Calculated properties

When an F atom (bonded to 2 Hf of the surface) of reacted XeF2 (split into Xe (on Hf) and 2 × F (on Hf)) on bare, unpassivated (1̄11) surface of the monoclinic polymorph of HfO₂ (adsorbed at a surface density of 0.76 × 10¹⁴ per cm²) is calculated with PBEsol ΔSCF on r2SCAN+rVV10 geometries (remark: not checked against measurements; other products may be lower), the chemical shift ΔE_b of the fluorine 1s binding energy relative to fluorine bonded to xenon in XeF₂ vapour is -1.23 eV.